Computed values

When TaWCo₆ (space group P4/mmm) is calculated with PET-OMat-S (machine-learned potential), the minimum optical phonon frequency ω_min at the Γ point (imaginary modes negative) is 121.0 cm^-1.
When ordered Cd₀.₅Zn₀.₅S₀.₅Se₀.₅ (space group Pmm2) is calculated with PBEsol, the minimum optical phonon frequency ω_min at the Γ point (imaginary modes negative) is 59.48 cm^-1.
When CrFeO3 (space group R3c) is calculated with SevenNet-0 (machine-learned potential), the minimum optical phonon frequency ω_min at the Γ point (imaginary modes negative) is 158.8 cm^-1.
When ordered HgS₀.₆Se₀.₄ (space group I4̄m2) is calculated with PET-OMat-S (machine-learned potential), the minimum optical phonon frequency ω_min at the Γ point (imaginary modes negative) is 19.99 cm^-1.
We ran PBE on CaCd₂Sb₂ (space group P3̄m1) and found that its minimum optical phonon frequency ω_min at the Γ point (imaginary modes negative) is 45.91 cm^-1.
When niobium phosphide (space group I4₁md) (at 2 GPa) is calculated with PBE, the minimum optical phonon frequency ω_min at the Γ point (imaginary modes negative) is 180.9 cm^-1.
We ran PBE+D3(BJ) on 2H-tungsten diselenide (space group P6₃/mmc) (+1.6% biaxial strain in the (0001) plane, other dimensions held) and found that its minimum optical phonon frequency ω_min at the Γ point (imaginary modes negative) is 23.81 cm^-1, its one-third of the trace of the high-frequency dielectric tensor is 13.07 and its long-wavelength index of refraction (isotropic average) is 3.616. In the lab, unstrained WSe2 (P63/mmc) shows a refractive index of 4.5.
We ran r²SCAN on ferroelectric LiTaO3 (space group R3c) (-1.5% uniaxial strain along [11-20]) and found that its minimum optical phonon frequency ω_min at the Γ point (imaginary modes negative) is 146.6 cm^-1.
When ordered In₀.₅Ga₀.₅Sb₀.₅As₀.₅ (space group R3m) is calculated with PET-OMat-S (machine-learned potential), the minimum optical phonon frequency ω_min at the Γ point (imaginary modes negative) is 40.38 cm^-1.
When wurtzite AlAs (space group P63mc) (+1.5% biaxial strain in the (0001) plane) is calculated with PBEsol, the minimum optical phonon frequency ω_min at the Γ point (imaginary modes negative) is 67.85 cm^-1, the one-third of the trace of the high-frequency dielectric tensor is 9.654 and the long-wavelength index of refraction (isotropic average) is 3.107. As measured, unstrained AlAs (F-43m) has a refractive index of 2.95 (at 850 nm). As measured, unstrained AlAs (zincblende, F-43m) has an electronic permittivity of 8.16.
We ran WC on Y2RhZn (space group P4/mmm) and found that its minimum optical phonon frequency ω_min at the Γ point (imaginary modes negative) is 94.44 cm^-1.
We ran SCAN on hcp magnesium (at 2 GPa) and found that its minimum optical phonon frequency ω_min at the Γ point (imaginary modes negative) is 137.0 cm^-1.
When SmTiO₂S (space group P4/mmm) is calculated with MACE-MPA-0 (machine-learned potential), the minimum optical phonon frequency ω_min at the Γ point (imaginary modes negative) is -192.9 cm^-1.
When ordered In₀.₅Ga₀.₅Sb (space group P3m1) (+2% biaxial strain in the (0001) plane) is calculated with PBEsol, the minimum optical phonon frequency ω_min at the Γ point (imaginary modes negative) is 32.54 cm^-1.
We ran PET-OMat-S (machine-learned potential) on CuAu-I ordered In₀.₅Ga₀.₅As and found that its minimum optical phonon frequency ω_min at the Γ point (imaginary modes negative) is 53.26 cm^-1.
We ran SevenNet-0 (machine-learned potential) on ordered Ti₀.₂Zr₀.₈N (space group Immm) and found that its minimum optical phonon frequency ω_min at the Γ point (imaginary modes negative) is 111.0 cm^-1.